InAl<sub>2</sub>Ga<sub>3</sub>Te<sub>3</sub>Se<sub>3</sub> (Cm, No. 8)
functional: rev-vdW-DF2
excess enthalpy over a mechanical mixture of Cm InGa<sub>5</sub>Te<sub>3</sub>Se<sub>3</sub> and Cm InAl<sub>5</sub>Te<sub>3</sub>Se<sub>3</sub>: -18.31 meV/atom